r2SCAN+rVV10 run on C18H18Bi2Br6S4 in P-1 finished: B/G = 1.78, speed of sound (longitudinal) = 2.63 km s⁻¹, transverse speed of sound = 1.49 km s⁻¹, average speed of sound = 1.66 km s⁻¹, Debye temperature θD = 202 K, minimum lattice contribution to the thermal conductivity = 0.52 W/(m·K)
r2SCAN run on SnPtCe in Pnma (remark: metallic, and in good metals electrons carry most of the heat) finished: B/G = 2.56, speed of sound (longitudinal) = 3.76 km s⁻¹, transverse speed of sound = 1.91 km s⁻¹, average speed of sound = 2.14 km s⁻¹, Debye temperature θD = 223 K, minimum lattice contribution to the thermal conductivity = 0.52 W/(m·K)